Simulation summary

[r2SCAN+rVV10] monoclinic BiS2(10-1)/cubic InP(100): shortest nearest-neighbour distance across the interface = 2.03 angstrom
[r2SCAN+rVV10] hexagonal TaB2(0001)/tetragonal ZnGeAs2(110): shortest nearest-neighbour distance across the interface = 2.49 angstrom, dipole potential step across the interface = 0.426 eV
[r2SCAN+rVV10] fcc Al(100)/tetragonal Bi2OS2(001): shortest nearest-neighbour distance across the interface = 2.38 angstrom, dipole potential step across the interface = 0.361 eV
[r2SCAN+rVV10] Im-3m W(110) on Pnma BiF3(101): shortest nearest-neighbour distance across the interface = 2.00 angstrom, dipole potential step across the interface = -0.473 eV
[r2SCAN+rVV10] fcc Au(100)/rhombohedral Ba2NF(10-14): shortest nearest-neighbour distance across the interface = 2.18 angstrom, dipole potential step across the interface = 3.07 eV
[r2SCAN+rVV10] C15 LuIr2(111)/hexagonal BN(0001): shortest nearest-neighbour distance across the interface = 2.24 angstrom, dipole potential step across the interface = 1.02 eV
[r2SCAN+rVV10] R-3m YOF(0001) on F-43m BP(111)A, fit 2: shortest nearest-neighbour distance across the interface = 2.71 angstrom
[r2SCAN+rVV10] P6/mmm YGa2(10-11) on P41212 MgAs4(101): shortest nearest-neighbour distance across the interface = 2.39 angstrom, dipole potential step across the interface = -0.138 eV